## Al1 As1 Se1 Zn1 [R3m, no. 160], (112̄0) surface
the study of adsorption in HSE06 (starting from r2SCAN's structures) results
hybrid-DFT (HSE06) adsorption energy for *O: 0.25 eV
hybrid-DFT (HSE06) adsorption energy for *S: 0.02 eV
difference in adsorption energies (O minus S) at the HSE06 level: 0.24 eV

## C1 Ga3 N3 Si1 [Pmn2₁, no. 31], (120) surface
the study of adsorption in HSE06 (starting from r2SCAN+rVV10's structures) results
hybrid-DFT (HSE06) adsorption energy for *O: 0.15 eV
hybrid-DFT (HSE06) adsorption energy for *S: -1.12 eV
difference in adsorption energies (O minus S) at the HSE06 level: 1.264 eV

## C3 Cr2 Hf2 [C2/m, no. 12], (311̄) surface
the study of adsorption in HSE06 (starting from r2SCAN's structures) results
hybrid-DFT (HSE06) adsorption energy for *O: -2.364 eV

## Be1 P2 Sr2 [Cmc2₁, no. 36], (130) surface
the study of adsorption in HSE06 (starting from r2SCAN's structures) results
hybrid-DFT (HSE06) adsorption energy for *O: -0.67 eV
hybrid-DFT (HSE06) adsorption energy for *S: -1.21 eV
difference in adsorption energies (O minus S) at the HSE06 level: 0.54 eV

## C4 Ti3 V1 [Cmmm, no. 65], (201) surface
the study of adsorption in HSE06 (starting from r2SCAN's structures) results
hybrid-DFT (HSE06) adsorption energy for *O: 0.369 eV